Task: estimate the r²SCAN+rVV10 result for a neutral Ga vacancy (site 2 of 2) in ordered Ga₀.₅Al₀.₅P (space group Pmm2) (48-atom cell).
Answer: total magnetic moment per cell 3 μB and maximum spin magnetic moment on a single atom 0.363 μB

Task: estimate the HSE06 result for Cu₄AgNi (10-10) (space group P-3m1) (4.5 Å film).
Answer: computed band-gap energy 0.00 eV

Q: What does HSEsol give for the (11-20) surface of Ru2Co3Ni (space group P3m1) (3.9 Å film)?
A: The maximum spin magnetic moment on a single atom is 2.217 μB.

Q: What does rev-vdW-DF2 give for Sb2Ga2STeSe4 (space group Cm)?
A: The mean atomic volume is 25.7 Å³ per atom.

Q: What does PBEsol give for a neutral Sb-on-In antisite (site 5 of 6) in In6GaSb7 (space group P1) (28-atom cell, from the pure elements) (remark: doubtful)?
A: The formation energy E_f is 1.29 eV.

Task: estimate the r2SCAN result for Sn₃TiZr₄O₁₆ (space group Pmm2).
Answer: reciprocal of the direction-averaged inverse hole effective mass 2.147 m0

Q: What does MACE-MPA-0 (machine-learned potential) give for a neutral As vacancy (site 3 of 3) in Al₄Ga₃As₇ (space group R3) (28-atom cell, from the pure elements)?
A: The formation energy E_f is 3.31 eV.

Task: estimate the PBEsol result for neutral N at an interstitial site in Ga₄CuAu₃Sr₂ (space group C222) (30-atom cell, from the pure elements).
Answer: formation energy E_f 0.52 eV